Crystal & System & Theory & Remark & Result \\
\hline
bimolecular gas-phase abstraction step NH$_{2}$ + Al(C$_{2}$H$_{5}$)$_{3}$ → NH$_{3}$ + Al(CH$_{3}$CH)(C$_{2}$H$_{5}$)$_{2}$ & - & transition-state theory with Eckart tunneling on ωB97M-V//ωB97X-D3(BJ) & in ωB97M-V at 300 °C it's limited by collisions, so only an upper bound; overstated, as the saddle lies below the reactants & log10 of the rate constant in cm³ molecule⁻¹ s⁻¹ (100 °C, high-pressure limit) -9.2; log10 of the rate constant in cm³ molecule⁻¹ s⁻¹ (200 °C, high-pressure limit) -9.2; log10 of the rate constant in cm³ molecule⁻¹ s⁻¹ (300 °C, high-pressure limit) -9.2; log10 of the rate constant in cm³ molecule⁻¹ s⁻¹ (400 °C, high-pressure limit) -9.3 \\
the gas-phase abstraction GaF3 + GeH3 → GaF2 + GeH3F & - & transition-state theory with Eckart tunneling on r2SCAN-D4//ωB97X-D3(BJ) & overstated, as the saddle lies below the reactants & log10 of the rate constant in cm³ molecule⁻¹ s⁻¹ (100 °C, high-pressure limit) -9.8; log10 of the rate constant in cm³ molecule⁻¹ s⁻¹ (200 °C, high-pressure limit) -10.4; log10 of the rate constant in cm³ molecule⁻¹ s⁻¹ (300 °C, high-pressure limit) -10.8; log10 of the rate constant in cm³ molecule⁻¹ s⁻¹ (400 °C, high-pressure limit) -11.1 \\
gas-phase proton-transfer reaction SiF$_{4}$ + CH$_{3}$CH(CH$_{3}$)OH → SiF$_{3}$OCH(CH$_{3}$)$_{2}$ + HF & - & transition-state theory with Eckart tunneling on PBE0-D3(BJ)//ωB97X-D3(BJ) & the same calculation in ωB97M-V missed its lab check on rates & log10 of the rate constant in cm³ molecule⁻¹ s⁻¹ (100 °C, high-pressure limit) -23.8; log10 of the rate constant in cm³ molecule⁻¹ s⁻¹ (200 °C, high-pressure limit) -21.9; log10 of the rate constant in cm³ molecule⁻¹ s⁻¹ (300 °C, high-pressure limit) -20.6; log10 of the rate constant in cm³ molecule⁻¹ s⁻¹ (400 °C, high-pressure limit) -19.7 \\
the gas-phase ligand exchange SiH2F2 + SiH4 → SiH3F + SiH3F & - & transition-state theory with Eckart tunneling on CCSD(T)//ωB97X-D3(BJ) & not checked against measurements & log10 of the rate constant in cm³ molecule⁻¹ s⁻¹ (100 °C, high-pressure limit) -38.2; log10 of the rate constant in cm³ molecule⁻¹ s⁻¹ (200 °C, high-pressure limit) -32.8; log10 of the rate constant in cm³ molecule⁻¹ s⁻¹ (300 °C, high-pressure limit) -29.3; log10 of the rate constant in cm³ molecule⁻¹ s⁻¹ (400 °C, high-pressure limit) -26.8 \\
the gas-phase protolysis WO2Cl2 + HBr → WO2BrCl + HCl & - & transition-state theory with Eckart tunneling on CCSD(T)//ωB97X-D3(BJ) & the same calculation in ωB97M-V missed its lab check on rates; its basis overbinds saddles with such heavy atoms, so the barrier is probably too low & log10 of the rate constant in cm³ molecule⁻¹ s⁻¹ (100 °C, high-pressure limit) -20.7; log10 of the rate constant in cm³ molecule⁻¹ s⁻¹ (200 °C, high-pressure limit) -19.2; log10 of the rate constant in cm³ molecule⁻¹ s⁻¹ (300 °C, high-pressure limit) -18.1; log10 of the rate constant in cm³ molecule⁻¹ s⁻¹ (400 °C, high-pressure limit) -17.4 \\
gas-phase abstraction MoH2(EtCp)2 + H → MoH2(cyclo[C(CH2CH2)CHCHCHCH])(EtCp) + H2 & - & transition-state theory with Eckart tunneling on ωB97M-V//ωB97X-D3(BJ) & not checked against measurements & log10 of the rate constant in cm³ molecule⁻¹ s⁻¹ (100 °C, high-pressure limit) -15.9; log10 of the rate constant in cm³ molecule⁻¹ s⁻¹ (200 °C, high-pressure limit) -14.9; log10 of the rate constant in cm³ molecule⁻¹ s⁻¹ (300 °C, high-pressure limit) -14.2; log10 of the rate constant in cm³ molecule⁻¹ s⁻¹ (400 °C, high-pressure limit) -13.7 \\
gas-phase ligand exchange Ni(acac)2 + Al(CH3)2Cl → Ni(acac)Cl + Al(acac)(CH3)2 & acac: acetylacetonate & transition-state theory with Eckart tunneling on PBE0-D3(BJ)//ωB97X-D3(BJ) & not checked against measurements; in ωB97M-V at 300 °C it's limited by collisions, so only an upper bound; a ground state's spin is unsure; overstated, as the saddle lies below the reactants & log10 of the rate constant in cm³ molecule⁻¹ s⁻¹ (100 °C, high-pressure limit) -9.6; log10 of the rate constant in cm³ molecule⁻¹ s⁻¹ (200 °C, high-pressure limit) -9.7; log10 of the rate constant in cm³ molecule⁻¹ s⁻¹ (300 °C, high-pressure limit) -10.6; log10 of the rate constant in cm³ molecule⁻¹ s⁻¹ (400 °C, high-pressure limit) -11.5 \\
gas-phase proton-transfer reaction SiF$_{3}$OH + H$_{2}$O → SiF$_{2}$(OH)$_{2}$ + HF & - & transition-state theory with Eckart tunneling on PBE0-D3(BJ)//ωB97X-D3(BJ) & the same calculation in ωB97M-V missed its lab check on rates & log10 of the rate constant in cm³ molecule⁻¹ s⁻¹ (100 °C, high-pressure limit) -26.6; log10 of the rate constant in cm³ molecule⁻¹ s⁻¹ (200 °C, high-pressure limit) -24.0; log10 of the rate constant in cm³ molecule⁻¹ s⁻¹ (300 °C, high-pressure limit) -22.2; log10 of the rate constant in cm³ molecule⁻¹ s⁻¹ (400 °C, high-pressure limit) -21.0 \\
gas-phase proton-transfer reaction SiBr$_{2}$(OCH$_{3}$)$_{2}$ + CH$_{3}$OH → SiBr(OCH$_{3}$)$_{3}$ + HBr & - & transition-state theory with Eckart tunneling on PW6B95-D3(BJ)//ωB97X-D3(BJ) & the same calculation in ωB97M-V missed its lab check on rates & log10 of the rate constant in cm³ molecule⁻¹ s⁻¹ (100 °C, high-pressure limit) -21.7; log10 of the rate constant in cm³ molecule⁻¹ s⁻¹ (200 °C, high-pressure limit) -20.2; log10 of the rate constant in cm³ molecule⁻¹ s⁻¹ (300 °C, high-pressure limit) -19.3; log10 of the rate constant in cm³ molecule⁻¹ s⁻¹ (400 °C, high-pressure limit) -18.6 \\
the gas-phase ligand exchange Rh(acac)(cod) + AlI3 → Rh(cod)I + Al(acac)I2 & acac: acetylacetonate, cod: 1,5-cyclooctadiene & transition-state theory with Eckart tunneling on ωB97M-V//ωB97X-D3(BJ) & not checked against measurements; a far lower saddle may exist; overstated, as the saddle lies below the reactants; another path may be far faster & log10 of the rate constant in cm³ molecule⁻¹ s⁻¹ (100 °C, high-pressure limit) -10.2; log10 of the rate constant in cm³ molecule⁻¹ s⁻¹ (200 °C, high-pressure limit) -11.4; log10 of the rate constant in cm³ molecule⁻¹ s⁻¹ (300 °C, high-pressure limit) -12.3; log10 of the rate constant in cm³ molecule⁻¹ s⁻¹ (400 °C, high-pressure limit) -12.9 \\
gas-phase oxidative addition of HBr to PtCl2(CO) to form PtHBrCl2(CO) & - & transition-state theory with Eckart tunneling on ωB97M-V//ωB97X-D3(BJ) & this method missed its lab check on rates; overstated, as the saddle lies below the reactants; may be far slower at low pressure & log10 of the rate constant in cm³ molecule⁻¹ s⁻¹ (100 °C, high-pressure limit) -13.0; log10 of the rate constant in cm³ molecule⁻¹ s⁻¹ (200 °C, high-pressure limit) -13.0; log10 of the rate constant in cm³ molecule⁻¹ s⁻¹ (300 °C, high-pressure limit) -13.0; log10 of the rate constant in cm³ molecule⁻¹ s⁻¹ (400 °C, high-pressure limit) -13.0 \\
gas-phase proton-transfer reaction SiCl$_{2}$(OH)$_{2}$ + H$_{2}$O → SiCl(OH)$_{3}$ + HCl & - & transition-state theory with Eckart tunneling on CCSD(T)//ωB97X-D3(BJ) & the same calculation in ωB97M-V missed its lab check on rates; part of the path wasn't followed, so the barrier may be higher & log10 of the rate constant in cm³ molecule⁻¹ s⁻¹ (100 °C, high-pressure limit) -22.8; log10 of the rate constant in cm³ molecule⁻¹ s⁻¹ (200 °C, high-pressure limit) -21.0; log10 of the rate constant in cm³ molecule⁻¹ s⁻¹ (300 °C, high-pressure limit) -19.9; log10 of the rate constant in cm³ molecule⁻¹ s⁻¹ (400 °C, high-pressure limit) -19.0 \\
the gas-phase insertion WO2Cl2 + GeH2 → WO2(GeH2Cl)Cl & - & transition-state theory with Eckart tunneling on r2SCAN-D4//ωB97X-D3(BJ) & the same calculation in ωB97M-V missed its lab check on rates; in ωB97M-V at 300 °C it's limited by collisions, so only an upper bound; overstated, as the saddle lies below the reactants; may be far slower at low pressure & log10 of the rate constant in cm³ molecule⁻¹ s⁻¹ (100 °C, high-pressure limit) -9.5; log10 of the rate constant in cm³ molecule⁻¹ s⁻¹ (200 °C, high-pressure limit) -9.5; log10 of the rate constant in cm³ molecule⁻¹ s⁻¹ (300 °C, high-pressure limit) -9.4; log10 of the rate constant in cm³ molecule⁻¹ s⁻¹ (400 °C, high-pressure limit) -9.4 \\
exchange reaction SnH$_{3}$Cl(g) + SiH$_{4}$(g) → SnH$_{4}$(g) + SiH$_{3}$Cl(g) & - & transition-state theory with Eckart tunneling on ωB97M-V//ωB97X-D3(BJ) & not checked against measurements & log10 of the rate constant in cm³ molecule⁻¹ s⁻¹ (100 °C, high-pressure limit) -34.4; log10 of the rate constant in cm³ molecule⁻¹ s⁻¹ (200 °C, high-pressure limit) -29.7; log10 of the rate constant in cm³ molecule⁻¹ s⁻¹ (300 °C, high-pressure limit) -26.6; log10 of the rate constant in cm³ molecule⁻¹ s⁻¹ (400 °C, high-pressure limit) -24.4 \\
gas-phase oxidative addition NbHCp2 + CH3OH → NbH2(CH3O)Cp2 & - & transition-state theory with Eckart tunneling on r2SCAN-D4//ωB97X-D3(BJ) & the same calculation in ωB97M-V missed its lab check on rates; needs a change of spin, so may be far slower; may be far slower at low pressure & log10 of the rate constant in cm³ molecule⁻¹ s⁻¹ (100 °C, singlet path, high-pressure limit) -15.9; log10 of the rate constant in cm³ molecule⁻¹ s⁻¹ (200 °C, singlet path, high-pressure limit) -15.8; log10 of the rate constant in cm³ molecule⁻¹ s⁻¹ (300 °C, singlet path, high-pressure limit) -15.7; log10 of the rate constant in cm³ molecule⁻¹ s⁻¹ (400 °C, singlet path, high-pressure limit) -15.6 \\
gas-phase proton-transfer reaction SiHCl$_{2}$NH$_{2}$ + NH$_{3}$ → SiCl$_{2}$(NH$_{2}$)$_{2}$ + H$_{2}$ & - & transition-state theory with Eckart tunneling on r2SCAN-D4//ωB97X-D3(BJ) & the same calculation in ωB97M-V missed its lab check on rates & log10 of the rate constant in cm³ molecule⁻¹ s⁻¹ (100 °C, high-pressure limit) -29.7; log10 of the rate constant in cm³ molecule⁻¹ s⁻¹ (200 °C, high-pressure limit) -26.6; log10 of the rate constant in cm³ molecule⁻¹ s⁻¹ (300 °C, high-pressure limit) -24.5; log10 of the rate constant in cm³ molecule⁻¹ s⁻¹ (400 °C, high-pressure limit) -22.9 \\
MoO$_{2}$Br$_{2}$ + HF → MoO(OH)Br$_{2}$F (addition, gas phase) & - & transition-state theory with Eckart tunneling on CCSD(T)//ωB97X-D3(BJ) & not checked against measurements; may be far slower at low pressure; its basis overbinds saddles with such heavy atoms, so the barrier is probably too low & log10 of the rate constant in cm³ molecule⁻¹ s⁻¹ (100 °C, high-pressure limit) -23.1; log10 of the rate constant in cm³ molecule⁻¹ s⁻¹ (200 °C, high-pressure limit) -21.1; log10 of the rate constant in cm³ molecule⁻¹ s⁻¹ (300 °C, high-pressure limit) -19.7; log10 of the rate constant in cm³ molecule⁻¹ s⁻¹ (400 °C, high-pressure limit) -18.7 \\
gas-phase abstraction Cu(P(CH3)3)Cp + Cl → Cu(P(CH2)(CH3)2)Cp + HCl & - & transition-state theory with Eckart tunneling on PBE0-D3(BJ)//ωB97X-D3(BJ) & not checked against measurements; overstated, as the saddle lies below the reactants; the pair may be trapped as a complex & log10 of the rate constant in cm³ molecule⁻¹ s⁻¹ (100 °C, high-pressure limit) -9.4; log10 of the rate constant in cm³ molecule⁻¹ s⁻¹ (200 °C, high-pressure limit) -9.3; log10 of the rate constant in cm³ molecule⁻¹ s⁻¹ (300 °C, high-pressure limit) -9.3; log10 of the rate constant in cm³ molecule⁻¹ s⁻¹ (400 °C, high-pressure limit) -9.3 \\
exchange reaction RuOF$_{4}$(g) + Al(C$_{2}$H$_{5}$)$_{3}$(g) → RuO(C$_{2}$H$_{5}$)F$_{3}$(g) + Al(C$_{2}$H$_{5}$)$_{2}$F(g) & - & transition-state theory with Eckart tunneling on ωB97M-V//ωB97X-D3(BJ) (ωB97X-V for some structures) & not checked against measurements; overstated, as the saddle lies below the reactants & log10 of the rate constant in cm³ molecule⁻¹ s⁻¹ (100 °C, high-pressure limit) -11.2; log10 of the rate constant in cm³ molecule⁻¹ s⁻¹ (200 °C, high-pressure limit) -12.0; log10 of the rate constant in cm³ molecule⁻¹ s⁻¹ (300 °C, high-pressure limit) -12.5; log10 of the rate constant in cm³ molecule⁻¹ s⁻¹ (400 °C, high-pressure limit) -12.9 \\
gas-phase proton-transfer reaction Sn(CH$_{3}$)$_{3}$(OH) + H$_{2}$O → Sn(CH$_{3}$)$_{2}$(OH)$_{2}$ + CH$_{4}$ & - & transition-state theory with Eckart tunneling on r2SCAN-D4//ωB97X-D3(BJ) & the same calculation in ωB97M-V missed its lab check on rates & log10 of the rate constant in cm³ molecule⁻¹ s⁻¹ (100 °C, high-pressure limit) -28.8; log10 of the rate constant in cm³ molecule⁻¹ s⁻¹ (200 °C, high-pressure limit) -25.8; log10 of the rate constant in cm³ molecule⁻¹ s⁻¹ (300 °C, high-pressure limit) -23.7; log10 of the rate constant in cm³ molecule⁻¹ s⁻¹ (400 °C, high-pressure limit) -22.2 \\
gas-phase reaction Ru(C2H5)Cp(CO)2 + SiH3OH → Ru(OSiH3)Cp(CO)2 + C2H6 & second reactant: a molecular model of a lone silanol, in its smallest model; surface modeled: silica & transition-state theory with Eckart tunneling on r2SCAN-D4//ωB97X-D3(BJ) & not checked against measurements & log10 of the rate constant in cm³ molecule⁻¹ s⁻¹ (100 °C, high-pressure limit) -36.2; log10 of the rate constant in cm³ molecule⁻¹ s⁻¹ (200 °C, high-pressure limit) -31.7; log10 of the rate constant in cm³ molecule⁻¹ s⁻¹ (300 °C, high-pressure limit) -28.7; log10 of the rate constant in cm³ molecule⁻¹ s⁻¹ (400 °C, high-pressure limit) -26.7 \\
gas-phase reaction of Ir(acac)(CO)$_{2}$ with GeH$_{4}$ to give IrH(CO)$_{2}$ and GeH$_{3}$OC(CH$_{3}$)(CHC(CH$_{3}$)(O)) by ligand exchange & acac: acetylacetonate & transition-state theory with Eckart tunneling on r2SCAN-D4//ωB97X-D3(BJ) & not checked against measurements & log10 of the rate constant in cm³ molecule⁻¹ s⁻¹ (100 °C, high-pressure limit) -36.5; log10 of the rate constant in cm³ molecule⁻¹ s⁻¹ (200 °C, high-pressure limit) -30.0; log10 of the rate constant in cm³ molecule⁻¹ s⁻¹ (300 °C, high-pressure limit) -26.2; log10 of the rate constant in cm³ molecule⁻¹ s⁻¹ (400 °C, high-pressure limit) -24.1 \\
the gas-phase protolysis RuCl4 + H2O2 → Ru(OOH)Cl3 + HCl & - & transition-state theory with Eckart tunneling on ωB97M-V//ωB97X-D3(BJ) & this method missed its lab check on rates; a ground state's spin is unsure; spin-contaminated; part of the path wasn't followed, so the barrier may be higher & log10 of the rate constant in cm³ molecule⁻¹ s⁻¹ (100 °C, high-pressure limit) -17.5; log10 of the rate constant in cm³ molecule⁻¹ s⁻¹ (200 °C, high-pressure limit) -16.8; log10 of the rate constant in cm³ molecule⁻¹ s⁻¹ (300 °C, high-pressure limit) -16.3; log10 of the rate constant in cm³ molecule⁻¹ s⁻¹ (400 °C, high-pressure limit) -15.9 \\
bimolecular gas-phase abstraction step CF$_{3}$ + AlH(CH$_{3}$)$_{2}$ → CHF$_{3}$ + AlH(CH$_{2}$)(CH$_{3}$) & - & transition-state theory with Eckart tunneling on ωB97M-V//ωB97X-D3(BJ) & - & log10 of the rate constant in cm³ molecule⁻¹ s⁻¹ (100 °C, high-pressure limit) -17.9; log10 of the rate constant in cm³ molecule⁻¹ s⁻¹ (200 °C, high-pressure limit) -17.2; log10 of the rate constant in cm³ molecule⁻¹ s⁻¹ (300 °C, high-pressure limit) -16.7; log10 of the rate constant in cm³ molecule⁻¹ s⁻¹ (400 °C, high-pressure limit) -16.3 \\